First-principles data

## orthorhombic NbSb [Cmcm]
DFT (r2SCAN) results
4d orbital population per Nb atom (occupied states): 4.5
Nb 4d-band center vs. E_F (occupied states): -2.57 eV
5s orbital population per Sb atom (occupied states): 1.5
Sb 5s-band center vs. E_F (occupied states): -10.44 eV
5p orbital population per Sb atom (occupied states): 3.3
Sb 5p-band center vs. E_F (occupied states): -4.09 eV